## (111) CaTiO₃/CaZrO₃ perovskite SL, alternating 3 and 1 cation planes, zero stress
LDA results
remark: not checked against measurements
energy with respect to 0.75 CaTiO₃ + 0.25 CaZrO₃ in their perovskite phases: 54.0 meV per formula unit